tetragonal GeO2, Cl-vacancy pair (ClO–VO), ground-state configuration along the migration path by DFT (r2SCAN) (remark: the pair may not be bound; a rival form or path lies close; not checked against measurements) => lowest of the three principal elastic dipole components, charge +3, Fermi level pinned to the VBM (positive = lattice dilation) 20.0 eV, P_2 (principal elastic dipole components ordered P_1 ≤ P_2 ≤ P_3, positive = expansive), q = +3, E_F = E_VBM 26.4 eV, largest principal value of the elastic dipole tensor in charge state +3 with the Fermi level at the VBM (positive for lattice expansion) 28.0 eV
alpha-cristobalite SiO2 (101) surface carrying 4.9 × 10¹⁴ single silanols/cm², loss peak (mostly the O-H stretch of weakly hydrogen-bonded OH bonded to Si) in the infrared difference spectrum (after less before, reacting groups only, field normal to the surface, 20 cm-1 line width) of the step Zn-O-H* + Hf(NMe2)4 → Zn-O-Hf(NMe2)3* + HNMe2 (earlier: ZnMe2 binds at O-H and loses Me as CH4, then H2O replaces the grafted group's Me with OH, releasing CH4), A_cell = 1.6 nm² by r2SCAN+rVV10 (remark: such values missed their lab check in r2SCAN+rVV10; the product may have lower forms) => ω_harm 3703 cm-1
SiH3Cl adsorbed on Ni-precovered (15.6 nm⁻²) Si-terminated NiSi2(111), lateral cell area: 1.15 nm² by optB88-vdW//rev-vdW-DF2 (remark: the same calculation in rev-vdW-DF2 missed its lab check on clean surfaces) => E_ads (negative if bound) -1.60 eV
rhombohedral Sb2Te3 (space group R-3m), Pd on Sb's site by hybrid DFT (HSE06) (remark: an unsure finite-size correction; spin-orbit coupling matters here, and is left out; less sure for a partly filled d or f shell; a charge may not be stable; a lower state may be missing; this method missed its lab check) => (-/3-) level relative to the valence band maximum 0.25 eV, (-/3-) level's depth below the conduction band minimum 0.22 eV